Computed values

crystal  symmetry  system  functional  remark  result
orthorhombic Cu$_6$SbAsSe$_8$  Amm2  +0.75% (001) biaxial strain  GGA-PBEsol  -  volume 21.7 Å³ per atom
tetragonal AlCuNi$_6$  P4/mmm  -  GGA-PBEsol  -  net moment 0.26 μB per atom
monoclinic Ni$_3$PtGeSi$_3$  Pm  -  r²SCAN  -  energy of formation -0.46 eV per atom
monoclinic ordered Ga$_{0.75}$Al$_{0.25}$As  Cc  -  PBE+D3(BJ)  doubtful: it includes the strain energy of another functional's geometry  energy relative to the Pm order 0.015 meV/atom